formula & system & theory & remark & result \\
\hline
defective α-AlF3(01-12) surface with one AlF3 added as an ad-unit & ligand transfer F* + SiCl(CH3)3 → Cl* + SiF(CH3)3, which hands Cl to the added Al atom (originally bonded to 5 F), 1.92 nm² cell & transition-state theory on r2SCAN+rVV10 & this method missed its lab check on barriers; the barrier may be largely the molecule's release from another site & log10 of the reaction rate per free site (s⁻¹) from the gas at 1 Torr and 250 °C -6.9; log10 of the reaction rate per free site (s⁻¹) from the gas at 1 Torr and 350 °C -5.6; log10 of the rate coefficient in s⁻¹ for crossing the activation barrier from the adsorbed state, 150 °C -9.1; log10 of the rate coefficient in s⁻¹ for crossing the activation barrier from the adsorbed state, 250 °C -4.9; log10 of the rate coefficient in s⁻¹ for crossing the activation barrier from the adsorbed state, 350 °C -2.0 \\
Si(110):H (1 H per top Si) & etch step (*Si)(*SiH)2SiH + CF2(g) → (*Si)(*SiH)SiH-CF2-*SiH (CF2 inserting into the Si-Si chain bond), 1.25 nm² cell & transition-state theory on HSE06-D3(BJ)//r2SCAN+rVV10 with a ωB97M-V cluster correction & r2SCAN+rVV10 missed its lab check on barriers & log10 of the reaction rate per free site in s⁻¹ from the gas phase at 1 Torr and 25 °C -11.7; log10 of the reaction rate per free site in s⁻¹ from the gas phase at 1 Torr and 250 °C -6.2; log10 of the reaction rate per free site in s⁻¹ from the gas phase at 1 Torr and 600 °C -3.1; log₁₀[k(25 °C)/s⁻¹] for reaction from the adsorbed complex -3.1 \\
low-cristobalite SiO2(101) carrying 4.9 single silanol (≡Si–OH) sites per nm² & etch step (*O)3SiBr + H2O(g) → (*O)2SiBr(OH) + *OH (H2O breaking the Si-O back bond), 1.63 nm² cell & transition-state theory on rev-vdW-DF2//r2SCAN+rVV10 & r2SCAN+rVV10 missed its lab check on barriers; a lower path may exist & log10 of the reaction rate per free site in s⁻¹ from the gas phase at 1 Torr and 25 °C -18.2; log10 of the reaction rate per free site in s⁻¹ from the gas phase at 1 Torr and 250 °C -9.7; log10 of the reaction rate per free site in s⁻¹ from the gas phase at 1 Torr and 600 °C -5.0; log₁₀[k(25 °C)/s⁻¹] for reaction from the adsorbed complex -16.8; log₁₀[k(250 °C)/s⁻¹] for reaction from the adsorbed complex -4.6; log₁₀[k(600 °C)/s⁻¹] for reaction from the adsorbed complex 1.9 \\
Ge(111):Cl (1 Cl per top Ge) & etch step (*Ge)3GeCl + HF(g) → (*Ge)3GeF + HCl(g) (HF replacing Cl), 1.25 nm² cell & transition-state theory on HSE06-D3(BJ)//r2SCAN+rVV10 with a ωB97M-V cluster correction & r2SCAN+rVV10 missed its lab check on barriers & log10 of the reaction rate per free site in s⁻¹ from the gas phase at 1 Torr and 25 °C -16.8; log10 of the reaction rate per free site in s⁻¹ from the gas phase at 1 Torr and 250 °C -8.5; log10 of the reaction rate per free site in s⁻¹ from the gas phase at 1 Torr and 600 °C -4.0; log₁₀[k(25 °C)/s⁻¹] for reaction from the adsorbed complex -10.0 \\
H-covered Si(001)-2×1 & reaction GeH3SiH3(g) + H* → SiH3* + GeH4(g) (exchange with a surface group; the two bonds swap partners) at a surface Ge atom next to Ge, 2.36 nm² cell & transition-state theory on RPBE//r2SCAN+rVV10 & not checked against measurements & log10 of the reaction rate per free site (s⁻¹) from the gas phase at 1 Torr and 400 °C -15.3; log10 of the reaction rate per free site (s⁻¹) from the gas phase at 1 Torr and 600 °C -11.1; log10 of the reaction rate per free site (s⁻¹) from the gas phase at 1 Torr and 800 °C -8.4; log10 of the reaction rate per free site (s⁻¹) from the gas phase at 1 Torr and 1000 °C -6.5 \\
β-Si3N4(0001) with 6.0 NH2 and 6.0 NH per nm² & etch step (*N)2SnF2 + H2O(g) → (*N)SnF2(OH) + *NH (H2O breaking the Sn-N back bond; once the site has reacted with 1 HF; Sn in place of the reacting Si atom; the site also has a dative bond to *NH2), 1.50 nm² cell & transition-state theory on RPBE//r2SCAN+rVV10 & r2SCAN+rVV10 missed its lab check on barriers; a higher saddle may lie on the way & log10 of the reaction rate per free site in s⁻¹ from the gas phase at 1 Torr and 25 °C -22.6; log10 of the reaction rate per free site in s⁻¹ from the gas phase at 1 Torr and 250 °C -12.3; log10 of the reaction rate per free site in s⁻¹ from the gas phase at 1 Torr and 600 °C -6.7; log₁₀[k(25 °C)/s⁻¹] for reaction from the adsorbed complex -15.1 \\
(01-12) facet of InF3 & ligand transfer F* + HCl → Cl* + HF, which hands Cl to a top In atom (originally bonded to 6 F), 1.17 nm² cell & transition-state theory on rev-vdW-DF2//r2SCAN+rVV10 & r2SCAN+rVV10 missed its lab check on barriers & log10 of the reaction rate per free site (s⁻¹) from the gas at 1 Torr and 350 °C 4.6; log10 of the rate coefficient in s⁻¹ for crossing the activation barrier from the adsorbed state, 150 °C 11.9; log10 of the rate coefficient in s⁻¹ for crossing the activation barrier from the adsorbed state, 250 °C 12.0; log10 of the rate coefficient in s⁻¹ for crossing the activation barrier from the adsorbed state, 350 °C 12.1 \\
H-terminated 4H-SiC(0001) & reaction SiCl2(g) + H* → SiHCl2* (insertion in a surface bond) at a surface Si atom, 0.98 nm² cell & transition-state theory on rev-vdW-DF2//r2SCAN+rVV10 & not checked against measurements & log10 of the reaction rate per free site in s⁻¹ from the gas at 1 Torr and 1100 °C -0.5; log10 of the reaction rate per free site in s⁻¹ from the gas at 1 Torr and 1350 °C -0.1; log10 of the reaction rate per free site in s⁻¹ from the gas at 1 Torr and 1600 °C 0.2 \\
H-covered AlN(0001) & reaction GaCl3(g) + H* → GaCl2* + HCl(g) (exchange with a surface group; the molecule's Cl atom bonds to the surface group's H atom, and the rest of the molecule stays on the surface) at a surface Al atom, H on three top atoms in four, 1.00 nm² cell & transition-state theory on r2SCAN+rVV10 & not checked against measurements & log10 of the reaction rate per free site in s⁻¹ from the gas at 1 Torr and 1100 °C 3.6; log10 of the reaction rate per free site in s⁻¹ from the gas at 1 Torr and 1350 °C 3.4; log10 of the reaction rate per free site in s⁻¹ from the gas at 1 Torr and 1600 °C 3.3; lg(k/s⁻¹), adsorbed state → TS, at 1100 °C 7.5; lg(k/s⁻¹), adsorbed state → TS, at 1350 °C 8.4; lg(k/s⁻¹), adsorbed state → TS, at 1600 °C 9.1 \\
Si(001) 2×1 surface, H-terminated away from the reaction site, with one As atom immediately beneath the site & reaction Ge2H6(g) → GeH3* + GeH3* (dissociative adsorption) at the two atoms of one dimer (bare Si and bare Si), 2.36 nm² cell & transition-state theory on RPBE//r2SCAN+rVV10 & r2SCAN+rVV10 missed its lab check on barriers & log10 of the reaction rate per free site in s⁻¹ from the gas at 1 Torr and 400 °C -6.1; log10 of the reaction rate per free site in s⁻¹ from the gas at 1 Torr and 600 °C -4.1; log10 of the reaction rate per free site in s⁻¹ from the gas at 1 Torr and 800 °C -2.9; log10 of the reaction rate per free site in s⁻¹ from the gas at 1 Torr and 1000 °C -2.0 \\
otherwise hydrogen-terminated silicon (001)-(2×1) with one phosphorus atom in the nearest equivalent top site not bonded to the reaction site & reaction SiH2Cl2(g) → SiH2Cl* + Cl* (dissociative adsorption) at the two atoms of one dimer (bare Si and bare Si), no H on P, 2.36 nm² cell & transition-state theory on RPBE//r2SCAN+rVV10 & r2SCAN+rVV10 missed its lab check on barriers & log10 of the reaction rate per free site in s⁻¹ from the gas at 1 Torr and 400 °C -0.8; log10 of the reaction rate per free site in s⁻¹ from the gas at 1 Torr and 600 °C -0.3; log10 of the reaction rate per free site in s⁻¹ from the gas at 1 Torr and 800 °C 0.1; log10 of the reaction rate per free site in s⁻¹ from the gas at 1 Torr and 1000 °C 0.4 \\
hydroxylated (110) face of rutile SnO2 with 4.7 terminal OH and 4.7 bridging OH per nm² & reaction O-H* + MoO2Cl2 → O-MoO2Cl* + HCl (first ligand exchange), 1.29 nm² cell & transition-state theory on rev-vdW-DF2//r2SCAN+rVV10 & r2SCAN+rVV10 missed its lab check on barriers; sensitive to the slab's thickness & log10 of the reaction rate per free site in s⁻¹ from the gas at 1 Torr and 100 °C 2.8; log10 of the reaction rate per free site in s⁻¹ from the gas at 1 Torr and 200 °C 2.3; log10 of the reaction rate per free site in s⁻¹ from the gas at 1 Torr and 300 °C 2.0; log10 of the reaction rate per free site in s⁻¹ from the gas at 1 Torr and 400 °C 1.9; lg(k/s⁻¹), adsorbed state → TS, at 100 °C 7.5; lg(k/s⁻¹), adsorbed state → TS, at 200 °C 8.8 \\
fluorinated m-HfO2(-111) with 18.3 F/nm² & ligand transfer F* + HI → I* + HF, which hands I to a top Hf atom (originally bonded to 5 F and 3 O), 1.31 nm² cell & transition-state theory on ωB97M-V//r2SCAN+rVV10 & r2SCAN+rVV10 missed its lab check on barriers; a lower path may exist; the starting site has a lower form; the surface is metastable, as it has a lower form & log10 of the reaction rate per free site (s⁻¹) from the gas at 1 Torr and 150 °C -5.7; log10 of the reaction rate per free site (s⁻¹) from the gas at 1 Torr and 250 °C -4.1; log10 of the reaction rate per free site (s⁻¹) from the gas at 1 Torr and 350 °C -3.0; log10 of the rate coefficient in s⁻¹ for crossing the activation barrier from the adsorbed state, 150 °C -0.2; log10 of the rate coefficient in s⁻¹ for crossing the activation barrier from the adsorbed state, 250 °C 2.2; log10 of the rate coefficient in s⁻¹ for crossing the activation barrier from the adsorbed state, 350 °C 3.8 \\
β phase of the clean GaAs(001)-c(4×4) surface & reaction H2S(g) → SH* + H* (dissociative adsorption) at the two atoms of one dimer (bare As and bare As), the dimer is the middle one of its block, 1.28 nm² cell & transition-state theory on RPBE//r2SCAN+rVV10 & r2SCAN+rVV10 missed its lab check on barriers & log10 of the reaction rate per free site in s⁻¹ from the gas at 1 Torr and 400 °C -8.6; log10 of the reaction rate per free site in s⁻¹ from the gas at 1 Torr and 550 °C -6.5; log10 of the reaction rate per free site in s⁻¹ from the gas at 1 Torr and 700 °C -5.0 \\
bare α-Al2O3(0001) & etch step CF4(g) → CF2 (on 1 O) + 2 F (each on 1 Al) (CF4 breaking its C-F bond), 1.37 nm² cell & transition-state theory on HSE06-D3(BJ)//r2SCAN+rVV10 & not checked against measurements & log10 of the reaction rate per free site (s⁻¹) from the gas at 1 Torr and 25 °C -25.3; log10 of the reaction rate per free site (s⁻¹) from the gas at 1 Torr and 250 °C -13.5; log10 of the reaction rate per free site (s⁻¹) from the gas at 1 Torr and 600 °C -7.1; log10 of the rate coefficient in s⁻¹ for crossing the activation barrier from the adsorbed state, 25 °C -19.6; log10 of the rate coefficient in s⁻¹ for crossing the activation barrier from the adsorbed state, 250 °C -5.9; log10 of the rate coefficient in s⁻¹ for crossing the activation barrier from the adsorbed state, 600 °C 1.4 \\
clean copper (111) surface & reaction aniline → NHPh* + H* (dissociative adsorption), 0.88 nm² cell & transition-state theory on r2SCAN+rVV10 & this method missed its lab check on barriers & log10 of the reaction rate per free site in s⁻¹ from the gas at 1 Torr and 200 °C 1.5; log10 of the reaction rate per free site in s⁻¹ from the gas at 1 Torr and 300 °C 1.3; log10 of the reaction rate per free site in s⁻¹ from the gas at 1 Torr and 400 °C 1.2; lg(k/s⁻¹), adsorbed state → TS, at 100 °C -0.8; lg(k/s⁻¹), adsorbed state → TS, at 200 °C 2.1; lg(k/s⁻¹), adsorbed state → TS, at 300 °C 3.9 \\